According to r²SCAN+D4, a (1 0 0)-oriented surface of monoclinic Bi2O2Se in #15 (8.3 Å thin film) has an ionisation energy of 4.67 eV. In the lab, Bi2O2Se (I4/mmm) shows an ionisation energy of 5.1 eV (n-type, valence band level).